Computed values

crystal & symmetry & theory & formation energy [eV/atom] & experiment \\
\hline
V$_5$CP$_3$ & No. 193 & PBE & -0.75 & - \\
Na$_8$LiTe & No. 63 & PBE & -0.26 & - \\
BiVO$_4$ & No. 11 & r2SCAN & -2.10 & - \\
CaFeO$_3$ & No. 204 & PBEsol & -2.08 & - \\
Mn$_4$CoGa & No. 44 & r2SCAN & -0.15 & - \\
KTaCl6 & F-43m & r2SCAN & -1.80 & - \\
U$_2$TaN$_3$ & No. 194 & r2SCAN & -1.42 & - \\
Sc2O2ClF & Pmmn & HSE06+D3 & -3.58 & - \\
Mn2WBr7 & P2 & r2SCAN+U+rVV10 & -0.97 & - \\
CrGeO$_3$ & No. 14 & r2SCAN+U & -1.71 & - \\
Ba$_2$CaMoO$_6$ & No. 87 & r2SCAN & -2.95 & - \\
BaMg5P4 & P2/c & r2SCAN+rVV10 & -0.90 & - \\
Cs$_2$Li$_2$ZrSe$_4$ & No. 21 & r2SCAN+rVV10 & -1.54 & - \\
BaAuTeF & Cmme & r2SCAN+rVV10 & -2.13 & - \\
Cs$_3$Mo$_2$Cl$_9$ & No. 160 & r2SCAN+U+rVV10 & -1.82 & - \\
Na$_3$PO$_4$ & No. 121 & HSE06 & -2.24 & Na3PO4 (P-421c): formation enthalpy -2.4841 eV/atom (298 K) \\